crystal & system & functional & Wiberg bond index of the Zn–O bond to the leaving group \\
\hline
intermediate in the aqueous cleavage of the Zn-O bond of Zn(OH)(H2O)2-OZn(OH)(H2O)2 (a cluster model of an oxide of In, Ga, Zn or Sn, such as IGZO or ITO) by acetic acid & 3 further explicit waters, etchant at 1 mol/L, a path on which the metal first binds the new group; at this point: with the bond whole and a new group other than water on the metal & ωB97M-V/SMD//B3LYP-D4 & 0.15 \\